r2SCAN+rVV10 gives a rearranged form of bare monoclinic HfO2(001), after replacing 11.4 O per nm² by S (A = 1.05 nm² per surface cell) (remark: a rebuilt layer, which a real surface needn't reach) an average Bader charge on added S atoms coordinated to 3 Hf of -1.11 e and a mean S-Hf bond length for added S bonded to 3 Hf of 2.562 Å.